Calculated properties

wurtzite ZnO (No. 186), Bi replacing Zn (Bi(Zn)), charge +2, spin 1/2, about C3v symmetry, nucleus: Bi with 4 O at 2.10 to 2.11 Å, part of the defect, 2.1 Å from the atom with the most spin by r2SCAN on HSE06 geometries (remark: the isotropic part lacks core polarization) => A_iso(²⁰⁹Bi) 17293 MHz, anisotropic ²⁰⁹Bi hyperfine constant b (A∥ = a + 2b) 8.15 MHz